Computed values

| Compound | Symmetry | System | Theory | Result |
|---|---|---|---|---|
| Pb3SSeTe | P3m1 | Bi substituting for Se (site 2 of 2), 1 in 6 | PET-OMat-S (machine-learned potential) | substitution energy 1.9 eV |
| wolframite-type InVO4 | P2/c | As substituting for O (2-fold site), 1 in 16 | r²SCAN+rVV10 | net spin moment of the cell 1 μB; largest spin moment on one atom 0.803 μB |
| LaBi₂Sb₂ (lanthanum bismuth antimonide) | Cmcm, #63 | (100) slab, 6.7 Å thin film | PBEsol | surface energy 0.6 J/m2 |
| Sc₄SnBiN₂ (scandium tin bismuth nitride) | P6̄m2, #187 | phosphorus at the nitrogen position (PN), 1 in every 8 substituted | PBEsol | substitution energy 1.7 eV |
| Ge₅Te₆ | C2/m, #12 | neutral tellurium vacancy defect (VTe) (site 2 of 3), periodic cell with 33 atoms | rVV10 | mean outward shift of the defect site's first shell of neighbours 0.279 Å; largest shift of a host atom 0.479 Å |
| CsBr₂ (cesium bromide) | I4/mmm, #139 | (110) slab, 3.4 Å thin film | HSE06 | mean distance to the nearest neighbour 2.959 Å; distance between the film's outermost nuclei 0.000 Å; shortest distance between two atoms 2.399 Å |
| TaMnGe | P-62m | - | MACE-MPA-0 (machine-learned potential) | energy of formation -0.3 eV/atom |
| PbSnSSe | R3̄m, #166 | (101̄0) slab, 6.0 Å thin film | r2SCAN | electron affinity 4.0 eV |